## 3C-SiC, Ta interstitial defect (Ta_i), charge +3, no free-carrier scattering, 1e20 defects/cm³
PBEsol (partly with r²SCAN force constants) + T-matrix and Boltzmann transport results
remark: the same calculation in r2SCAN missed its lab check on dopants that give free carriers; the defect's scattering is probably a little low; may not be converged in the phonon mesh; from a small supercell, whose images affect the defect strongly; rough, as a distortion around the defect is nearly unstable
relative lowering of the 300 K lattice thermal conductivity: 79 %
Δ(1/κ) at 300 K: 7.7 m K/kW